Simulation summary

| Formula | Symmetry | System | Theory | Remark | Result |
|---|---|---|---|---|---|
| NbMoCo4 | F-43m | - | DFT (r2SCAN) | doubtful: it includes the strain energy of another functional's geometry | energy of mixing from NbCo2 and MoCo2 in the Fd-3m structure -61.90 meV/atom |
| Si2CGe | P3m1 | neutral Ge-on-Si antisite (3-fold site), 36-atom cell | DFT (PBE) | - | mean outward shift of the defect site's first shell of neighbours 0.389 Å; largest shift of a host atom 0.390 Å |
| NbP | I41md | neutral Nb vacancy, under +1% of biaxial strain in the (001) plane, 36-atom cell, P-rich | SevenNet-0 (machine-learned potential) | - | formation energy 0.31 eV |
| Mo3InSe3 | #176 | (10-10) surface plane, film 15.2 angstroms in thickness | PW91 | doubtful: it includes the strain energy of another functional's geometry | surface energy 0.01 J/m² |
| alpha-PbF2 | Pnma | (010) surface, 3.9 Å film | DFT (PBEsol) | - | electron affinity 2.29 eV |
| fluorite-type AuGa2 | - | - | DFT (r2SCAN) | - | density of states within about 0.2 eV of the Fermi level 0.309 states/eV per atom; mean Fermi velocity 11.71 10⁵ m/s |
| Mo3S4SeTe | #8 | P(S) (site 1 of 4), 1 out of 20 | DFT-LDA | doubtful: it includes the strain energy of another functional's geometry | substitution energy 1.87 eV |
| Na2S | #62 | (010) surface plane, film 10.8 angstroms in thickness | DFT (PBE) | - | surface energy 0.41 J/m² |